With HSE06, we obtain for a Si atom (bonded to 4 Si at 2.35 to 2.36 Å; 8.8 Å into the Si from the interface) in a stack of SiO2 on Si(001) (model 3) (remark: one small model of the interface) an intrinsic-atomic-orbital (IAO) charge of Si (ground state) of 0.00 e.